Crystal; Case; Theory; Remark; Result
elementary step AlH2(CH3O)* → AlH(CH3O)* + H* on D0₂₃-type ZrAl3(110) with Al termination; -; RPBE//rev-vdW-DF2; this method puts whole depositions too far uphill; reaction energy E_rxn, non-interacting separate adsorbates 0.11 eV
bare Ge(111), with adatoms and rest atoms (2×2); etch step Cl2(g) → 2 Cl (each on 1 Ge) (Cl2 breaking its Cl-Cl bond), 1.66 nm² supercell; HSE06-D3(BJ)//r²SCAN+rVV10; not checked against measurements; product energy relative to the separated reactants -4.12 eV